Compound & System & Theory & Remark & ΔE_ads for the molecularly adsorbed state (negative = stable) [eV] \\
\hline
clean (0001) surface of ruthenium & 1-hexyne adsorbed, 1.01 nm² surface unit cell & rev-vdW-DF2//r2SCAN+rVV10 & this method missed its lab check on desorption & -3.35 \\
amorphous TiO2 with 4.1 OH per nm² & TiCl4 adsorbed on a full inhibitor layer of acetic acid (bound by AcOH + OH* → C2H3O2* + H2O; 4.1 per nm²), less one molecule per cell,, 1.46 nm² cell & ωB97M-V//r2SCAN+rVV10 & not checked against measurements; one patch of a glass that a learned potential made & -0.83 \\
pristine TiN(100) & HfCl4 adsorbed on a full inhibitor layer of acetylacetone (enol) (bound by Hacac → C5H7O2* + ½ H2; 3.4 per nm²), 1.78 nm² surface unit cell & rev-vdW-DF2//r2SCAN+rVV10 & not checked against measurements & -0.33 \\
clean (110) surface of tungsten & dicarbonyl(methylcyclopentadienyl)(nitrosyl)molybdenum adsorbed on a full inhibitor layer of acetylacetone (enol) (bound by Hacac → C5H7O2* + ½ H2; 2.7 per nm²), less one molecule per cell,, 1.48 nm² surface unit cell & optB88-vdW//r2SCAN+rVV10 & not checked against measurements; the adsorbed molecule has taken so much charge that it has all but reacted & -5.69 \\
a-Si3N4 with an areal density of 4.3 per nm² for NH2 and 4.3 per nm² for NH & tricarbonyl(1,3-cyclohexadiene)ruthenium adsorbed on a full inhibitor layer of butanal (bound by butanal → C4H8O*; 0.9 per nm²), 1.16 nm² surface unit cell & rev-vdW-DF2//r2SCAN+rVV10 & not checked against measurements; one patch of a glass that a learned potential made; the slab has a lower form & -0.70 \\
amorphous Al2O3 with 7.2 OH per nm² & MoO2Cl2 adsorbed on a full inhibitor layer of pivalic acid (bound by tBuCOOH + OH* → C5H9O2* + H2O; 3.6 per nm²), less one molecule per cell,, 1.11 nm² cell & optB88-vdW//r2SCAN+rVV10 & not checked against measurements; one patch of a glass that a learned potential made; the slab has a lower form & -1.13 \\
bare Cu(111) & tetrakis(dimethylamido)hafnium adsorbed on a full inhibitor layer of butylphosphonic acid (bound by BuPO3H2 → PC4H10O3* + ½ H2; 5.4 per nm²), less one molecule per cell,, 1.48 nm² cell & optB88-vdW//r2SCAN+rVV10 & not checked against measurements; the reference layer relaxed to a lower form & -0.74 \\
Cu native-oxide surrogate, Cu2O(100) with 5.6 bridging OH per square nanometer & tetrakis(dimethylamido)hafnium adsorbed on a full inhibitor layer of ethanol (bound by EtOH + OH* → C2H5O* + H2O; 5.6 per nm²), less one molecule per cell,, 1.43 nm² surface unit cell & HSE06-D3(BJ)//r2SCAN+rVV10 & not checked against measurements & -0.73 \\
amorphous SiO2 with 4.1 OH per nm² & MoO2Cl2 adsorbed on a full inhibitor layer of 2,2,6,6-tetramethyl-3,5-heptanedione (enol) (bound by Hthd + OH* → C11H19O2* + H2O; 1.4 per nm²), 1.45 nm² cell & r2SCAN+rVV10 & not checked against measurements; one patch of a glass that a learned potential made; the reference layer relaxed to a lower form; the slab has a lower form & -0.62 \\
clean (110) surface of molybdenum & phenylphosphonic acid adsorbed, 1.12 nm² surface unit cell & r2SCAN+rVV10 & - & -4.26 \\
a-HfO2 slab with 6.7 surface OH per nm² & tetrakis(ethylmethylamido)hafnium adsorbed on a full inhibitor layer of trimethoxy(propyl)silane (bound by Si(nPr)(OMe)3 + H* → SiC5H13O2* + CH4O; 2.5 per nm²), less one molecule per cell,, 1.19 nm² surface unit cell & rev-vdW-DF2//r2SCAN+rVV10 & not checked against measurements; crowded by its periodic images; one patch of a glass that a learned potential made & -0.88 \\
amorphous Ta2O5 with 4.7 OH per nm² & tetrakis(dimethylamido)hafnium adsorbed on a full inhibitor layer of acetylacetone (enol) (bound by Hacac + OH* → C5H7O2* + H2O; 3.1 per nm²), less one molecule per cell,, 1.27 nm² cell & optB88-vdW//r2SCAN+rVV10 & not checked against measurements; one patch of a glass that a learned potential made; the slab has a lower form & -1.05 \\
bare C54 TiSi2(001) surface & tetrakis(dimethylamido)molybdenum adsorbed, 1.57 nm² surface unit cell & rev-vdW-DF2//r2SCAN+rVV10 & not checked against measurements; the slab has a lower form & -4.27 \\
4H-SiC(0001) surface with one OH group bonded to each topmost Si & MoCl5 adsorbed, 0.98 nm² surface unit cell & rev-vdW-DF2//r2SCAN+rVV10 & not checked against measurements; on the hexagonally stacked one of this polytype's two terraces & -0.39 \\
AlN(0001) with 75% of the surface Al atoms bearing NH2 and 25% bearing NH3 & MoF6 adsorbed, 1.00 nm² surface unit cell & ωB97M-V//r2SCAN+rVV10 & not checked against measurements; includes a surface proton's move; the polar slab has an unscreened field & -1.51 \\